DFT results

[GGA-PBE] monoclinic YSc6Rh2 [C2/c]: density = 4.57 g/cm³, energy above competing phases = 13 meV/atom, cohesive energy = 4.95 eV/atom, states at Fermi level = 1.27 per eV per atom
[r2SCAN+rVV10] rhombohedral BaPb2I6 [R-3]: density = 5.36 g/cm³, energy above competing phases = 38 meV/atom, cohesive energy = 3.05 eV/atom
[r2SCAN+rVV10] monoclinic Cs3BiCl6 (cesium hexachlorobismuthate(III)) [P2_1/c]: density = 3.60 g/cm³, energy above competing phases = 34 meV/atom, cohesive energy = 3.22 eV/atom; vs experiment: Cs3BiCl6 (C2/c): density 3.64 g/cm³ (298 K)
[r²SCAN] Rb4NiO3 [Cc]: density = 4.08 g/cm³, energy above competing phases = 45 meV/atom, cohesive energy = 3.18 eV/atom
[r²SCAN] trigonal CsCu3S2 [P-3m1]: density = 3.93 g/cm³, energy above competing phases = -36 meV/atom, cohesive energy = 3.67 eV/atom
[GGA-PBE] rhombohedral KPt2S3 [R-3m]: density = 6.03 g/cm³, energy above competing phases = -60 meV/atom, cohesive energy = 4.22 eV/atom; vs experiment: KPt2S3 (phase not stated): density 6.44 g/cm³ (288 K)
[r2SCAN+rVV10] rhombohedral Ca3LaSb3 [R3c]: density = 4.78 g/cm³, energy above competing phases = -17 meV/atom, cohesive energy = 4.07 eV/atom
[rev-vdW-DF2] triclinic TlPO2F2 (thallium difluorophosphate) [P-1]: density = 4.85 g/cm³, energy above competing phases = 0 meV/atom
[r²SCAN] orthorhombic MgSn2F6 [Pnnm]: density = 4.28 g/cm³, energy above competing phases = 24 meV/atom, cohesive energy = 4.36 eV/atom
[r²SCAN] La2CdZrO6 [P21/c]: density = 6.64 g/cm³, energy above competing phases = 15 meV/atom, cohesive energy = 6.41 eV/atom
[r²SCAN] monoclinic Ag2TeI6 [C2/m]: density = 5.36 g/cm³, cohesive energy = 1.94 eV/atom
[r²SCAN] rhombohedral BeAlB2 [R3m]: density = 2.42 g/cm³, cohesive energy = 4.88 eV/atom, states at Fermi level = 0.156 per eV per atom
[r2SCAN+U+rVV10] monoclinic LiAgMnBr4 [P2/m]: density = 4.71 g/cm³, energy above competing phases = 13 meV/atom
[r2SCAN+rVV10] orthorhombic Mg2FeH4 [Cmcm]: density = 2.89 g/cm³, energy above competing phases = 64 meV/atom, cohesive energy = 2.78 eV/atom
[r²SCAN] cubic Co13Ni10B6 [Fm-3m]: density = 8.45 g/cm³, energy above competing phases = 58 meV/atom, cohesive energy = 5.11 eV/atom, states at Fermi level = 0.95 per eV per atom
[r²SCAN] cubic ZrOs3 [Pm-3m]: density = 17.63 g/cm³, energy above competing phases = 299 meV/atom, cohesive energy = 7.53 eV/atom, states at Fermi level = 1.15 per eV per atom
[r²SCAN] cubic Ba2InPuO6 [Fm-3m]: density = 7.76 g/cm³, energy above competing phases = -49 meV/atom, cohesive energy = 5.54 eV/atom
[r²SCAN] orthorhombic K2NiSe2 [Ibam]: density = 3.42 g/cm³, energy above competing phases = 7 meV/atom, cohesive energy = 3.24 eV/atom
[r2SCAN+rVV10] B2 strontium sulfide: density = 4.14 g/cm³, energy above competing phases = 282 meV/atom, cohesive energy = 4.72 eV/atom; vs experiment: SrS (Fm-3m): density 3.643 g/cm³, cohesive energy 4.65 eV per atom (from formation heats)
[GGA-PBE] rhombohedral Hg3Nb2S2Cl12 [R-3m]: density = 3.22 g/cm³, energy above competing phases = -11 meV/atom, cohesive energy = 3.00 eV/atom
[r²SCAN] hexagonal PtCuAl [P6_3/mmc]: density = 11.44 g/cm³, cohesive energy = 5.05 eV/atom, states at Fermi level = 0.305 per eV per atom
[r²SCAN] orthorhombic FeCoSi [Pnma]: density = 6.92 g/cm³, energy above competing phases = 107 meV/atom, cohesive energy = 4.97 eV/atom, states at Fermi level = 0.24 per eV per atom
[r²SCAN] tetragonal CrMoO4 [I4_1md]: density = 5.56 g/cm³, cohesive energy = 5.64 eV/atom
[r²SCAN] Cs2CeBr6 [Fm-3m]: density = 4.19 g/cm³, energy above competing phases = -58 meV/atom, cohesive energy = 3.48 eV/atom
[r²SCAN] wurtz-stannite Ag2HgGeS4 [Pmn2_1]: density = 5.54 g/cm³, energy above competing phases = -6 meV/atom, cohesive energy = 3.03 eV/atom; vs experiment: Ag2HgGeS4 (orthorhombic): density 5.629 g/cm³ (calculated from X-ray cell)
[r²SCAN] orthorhombic Cs5Ni4O9 [Imm2]: density = 4.26 g/cm³, energy above competing phases = 52 meV/atom, cohesive energy = 3.90 eV/atom
[r²SCAN] T2-MgAl2C2: density = 2.99 g/cm³, energy above competing phases = -38 meV/atom
[r²SCAN] antiperovskite Ti3InC: density = 5.93 g/cm³, energy above competing phases = -10 meV/atom, cohesive energy = 5.46 eV/atom, states at Fermi level = 0.63 per eV per atom
[GGA-PBE] cubic Eu2MgSiO6 [Fm-3m]: density = 6.96 g/cm³, energy above competing phases = 105 meV/atom, cohesive energy = 5.64 eV/atom, states at Fermi level = 0.83 per eV per atom
[r2SCAN+rVV10] chalcopyrite copper aluminum disulfide: density = 3.54 g/cm³, energy above competing phases = -54 meV/atom, cohesive energy = 4.47 eV/atom; vs experiment: density 3.47 g/cm³ (chalcopyrite)
[r²SCAN] ThPtGe [P63/mmc]: density = 12.65 g/cm³, energy above competing phases = 12 meV/atom, cohesive energy = 6.36 eV/atom, states at Fermi level = 0.40 per eV per atom
[GGA-PBE] Sc8Ru3Ir2 [Pm-3m]: density = 6.67 g/cm³, energy above competing phases = 69 meV/atom, cohesive energy = 5.79 eV/atom, states at Fermi level = 0.32 per eV per atom